DFT results

NbAl12 (Im-3) | PBEsol+DMFT at 600 K with a fixed double counting | relative DMFT spectral weight of the magnetic ions at the poorer gap edge (taken as 0 for no gap or a gap set by a wide band): 0.00 %